Calculated properties

## La2H5 in I41/amd
PET-OMat-S (machine-learned potential) results
enthalpy of formation: -0.64 eV atom⁻¹

## YTaN$_2$ in R-3m, rhombohedral
HSE06 results
remark: doubtful: it includes the strain energy of another functional's geometry
enthalpy of formation: -1.45 eV atom⁻¹

## BaMg2 in P63/mmc
LDA results
remark: doubtful: it includes the strain energy of another functional's geometry
enthalpy of formation: -0.13 eV atom⁻¹
measured: formation enthalpy -6.4 kJ/mol (MgZn2 type (C14), 298 K)

## ZrTi6N7 in I4/mmm
PET-OMat-S (machine-learned potential) results
enthalpy of formation: -1.75 eV atom⁻¹

## Nb$_2$Co$_2$GaSb in I-42d, tetragonal
LDA results
remark: doubtful: it includes the strain energy of another functional's geometry
enthalpy of formation: -0.46 eV atom⁻¹

## MgPbGeSnSe$_4$ in Imma, orthorhombic
r²SCAN results
enthalpy of formation: -0.60 eV atom⁻¹

## ordered Cu$_4$Si$_{0.5}$Ge$_{0.5}$ in P4/m, tetragonal
WC results
enthalpy of formation: -0.05 eV atom⁻¹

## Bi$_2$Se$_2$ICl in Pmn2$_1$, orthorhombic
MACE-MPA-0 (machine-learned potential) results
enthalpy of formation: -0.62 eV atom⁻¹

## Ti4MoC4 in I4/m
SG4 results
remark: doubtful: it includes the strain energy of another functional's geometry
enthalpy of formation: -0.76 eV atom⁻¹

## Rh2Au3Zn4 in P-3m1
vdW-DF3-opt1 results
remark: doubtful: it includes the strain energy of another functional's geometry
enthalpy of formation: -0.27 eV atom⁻¹

## CePtIn in P-62m, hexagonal
HSE06 results
remark: doubtful: it includes the strain energy of another functional's geometry
enthalpy of formation: -1.07 eV atom⁻¹

## PdV$_2$S$_2$Se$_4$ in C2/m, monoclinic
PET-OMAD-S (machine-learned potential) results
remark: doubtful: it includes the strain energy of another functional's geometry
enthalpy of formation: -0.65 eV atom⁻¹

## TaSn2PtSe8 in Pm
rVV10 results
enthalpy of formation: -0.39 eV atom⁻¹

## Ti3Fe5RuGe3 in Imm2
GGA-PBEsol results
enthalpy of formation: -0.58 eV atom⁻¹

## YNbIr$_2$Sb$_2$ in Pmn2$_1$, orthorhombic
HSE06 results
remark: doubtful: it includes the strain energy of another functional's geometry
enthalpy of formation: -1.01 eV atom⁻¹

## Sc$_4$TiSb$_5$ in I4/mmm, tetragonal
GGA-PBEsol results
enthalpy of formation: -0.85 eV atom⁻¹

## Au4As4Se3S in P1
SevenNet-l3i5 (machine-learned potential) results
remark: doubtful: it includes the strain energy of another functional's geometry
enthalpy of formation: -0.03 eV atom⁻¹

## Zr$_5$Ta$_3$Co$_2$Ni$_2$ in Cm, monoclinic
r²SCAN results
enthalpy of formation: -0.19 eV atom⁻¹

## RuIr$_5$ in P4/mmm, tetragonal
PET-OMat-S (machine-learned potential) results
enthalpy of formation: -0.01 eV atom⁻¹

## ordered Sc$_{0.5}$In$_{0.5}$N in Pmc2$_1$, orthorhombic
AM05 results
remark: doubtful: it includes the strain energy of another functional's geometry
enthalpy of formation: -0.79 eV atom⁻¹

## ordered PdIn$_{0.75}$Al$_{0.25}$ in P4/mmm, tetragonal
SevenNet-0 (machine-learned potential) results
enthalpy of formation: -0.62 eV atom⁻¹

## BaLaSi2 in Cmcm
MACE-MPA-0 (machine-learned potential) results
enthalpy of formation: -0.60 eV atom⁻¹

## LaCoPdSb$_2$ in P4/nmm, tetragonal
r2SCAN+rVV10 results
enthalpy of formation: -0.79 eV atom⁻¹

## BaSrAg$_2$Au$_2$Sn$_2$Se$_8$ in P2, monoclinic
PET-OMat-S (machine-learned potential) results
enthalpy of formation: -0.71 eV atom⁻¹

## AgCuTeO in P4/nmm, tetragonal
r²SCAN results
remark: doubtful
enthalpy of formation: -0.27 eV atom⁻¹

## Mn$_5$BeTe$_6$ in Cm, monoclinic
LDA results
remark: not the ground state; doubtful: it includes the strain energy of another functional's geometry
enthalpy of formation: 0.39 eV atom⁻¹

## Ti$_6$CuAl$_2$ in P-62m, hexagonal
r²SCAN results
enthalpy of formation: -0.23 eV atom⁻¹

## La$_4$MoSeS$_2$Te$_8$ in Cm, monoclinic
HSE06+D3(BJ) results
remark: doubtful: it includes the strain energy of another functional's geometry
enthalpy of formation: -1.07 eV atom⁻¹

## Ti$_4$RuFe$_3$ in P4/mmm, tetragonal
r2SCAN+rVV10 results
enthalpy of formation: -0.39 eV atom⁻¹

## Y$_5$Ga$_4$ in C2/m, monoclinic
GGA-PBEsol results
enthalpy of formation: -0.62 eV atom⁻¹

## Sc$_2$Pt$_2$Ga$_3$Al in Cm, monoclinic
r2SCAN+SOC results
remark: doubtful: it includes the strain energy of another functional's geometry
enthalpy of formation: -0.98 eV atom⁻¹

## Ge$_5$SSe$_3$Te in R3m, rhombohedral
GGA-PBEsol results
enthalpy of formation: -0.21 eV atom⁻¹